DFT results

At the HSE06 hybrid DFT level, the (Ba_{Hf}–Nb_{Hf}) defect complex in m-HfO2 (charge -2, spin 1/2, about C1 symmetry, nucleus: Hf with 7 O at 2.05 to 2.25 Å, 3.49 Å from the atom with the most spin) (remark: hardly checked against measurements for such a metal; the isotropic part lacks core polarization) shows an isotropic component of the ¹⁷⁷Hf hyperfine tensor of 7.29 MHz and a ¹⁷⁷Hf dipolar HFC A_dip (A∥ = A_iso + 2A_dip) of 0.30 MHz.